When the •Si≡Si3 defect near the Al₂O₃/Si(001) interface (0.5 Å into the Si from interface 2, the lower (001) face of Si against Al2O3, total charge 0, reaction: Si• + H2O → Si-OH + H) is calculated with HSE06 (remark: one path at one site in one model; the released atom ends up bonded, not free; an end point may not be fully relaxed; the path dips below its start; not checked against measurements), the energy of the initial state relative to the neutral dangling bond alone and H2O in the gas is 0.01 eV.